First-principles data

| Formula | Symmetry | Method | V/N [Å3/atom] |
|---|---|---|---|
| LaMgRhSn₂ | #129 | DFT (r2SCAN) | 24.2 |